Calculated properties

an optimally tuned hybrid (PBE-based) predicts that Rb<sub>2</sub>LiAlF<sub>6</sub> (Fm-3m, #225) has a tuned SR EXX fraction of 45.2 % and a Wannier function spread (tuning orbital) of 0.89 Å².
r2SCAN+U+rVV10 predicts that NiInCl<sub>3</sub> (Pnma, #62) has a mean atomic volume of 23 Å3/atom.
r2SCANh gives ordered Na<sub>1.5</sub>Li<sub>0.5</sub>SnO<sub>3</sub> (C2/m, #12) a calculated minimum direct band gap of 4.67 eV, a calculated E<sub>g</sub>^SOC of 4.56 eV, a ρ of 4.98 g/cm^3 and an energy above the convex hull of competing phases of -8 meV per atom.
r2SCAN+rVV10 predicts that TlTaS<sub>3</sub> (Pnma, #62) has a ρ of 6.96 g/cm^3, an energy above the convex hull of competing phases of -36 meV per atom and an atomisation energy per atom of 4.94 eV/atom.